DFT results

## monoclinic ZrO2 (P21/c)
SevenNet-l3i5 (machine-learned potential) results
energy relative to the fluorite phase: -69.88 meV per atom